Calculated properties

* MnOsO4 (Cmmm): r²SCAN net spin moment 0.22 μB per atom
* Ca2Ni3O6 (C2/m): r2SCAN+U (remark: the magnetic order is undecided) net spin moment 0.00 μB per atom
* K4Au3I (R-3m): r²SCAN net spin moment 0.00 μB per atom
* MnZn2As2 (Pmmn): HSE net spin moment 0.00 μB per atom
* Ba2LuO3Cl (P4/nmm): r²SCAN net spin moment 0.00 μB per atom
* Sc2CoNi2Si5 (Ibam): r²SCAN net spin moment 0.00 μB per atom
* Sr2CoSbO6 (P21/c): r²SCAN net spin moment 0.00 μB per atom
* MgFe2As2 (P2_1/m): r²SCAN net spin moment 0.00 μB per atom
* VPSe3 (P312): r2SCAN+rVV10 net spin moment 0.00 μB per atom
* CaLaCoO4 (C2/m): r²SCAN net spin moment 0.00 μB per atom
* Cs2ZrI6 (Fm-3m): rev-vdW-DF2 net spin moment 0.00 μB per atom
* Tb3Mg11Ru2 (P-3m1): r²SCAN (remark: 4f moments left out; the magnetic order is undecided) net spin moment 0.03 μB per atom
* Be2GeO4 (R-3): r²SCAN net spin moment 0.00 μB per atom
* CoPd2S4 (Fd-3m): r²SCAN net spin moment 0.15 μB per atom
* KAsSeS (Cm): rev-vdW-DF2 net spin moment 0.00 μB per atom
* AsOF3 (Imm2): r2SCAN+D4 net spin moment 0.00 μB per atom
* WRhB (Pnma): GGA-PBE net spin moment 0.00 μB per atom
* Mg6Pd (Cmcm): GGA-PBE net spin moment 0.00 μB per atom
* Rb4Fe10O17 (P1): r²SCAN net spin moment 0.32 μB per atom
* half-Heusler HfNiSn (F-43m): r²SCAN net spin moment 0.00 μB per atom
* LiCo2CrO4 (P-1): r2SCAN+U net spin moment 0.75 μB per atom
* CsPF6 (R-3m): r2SCAN0 net spin moment 0.00 μB per atom
* kesterite Cu2ZnGeSe4: r2SCAN+rVV10 net spin moment 0.00 μB per atom
* TiOI (Pmmn): r2SCAN+U+rVV10 (remark: the magnetic order is undecided) net spin moment 0.33 μB per atom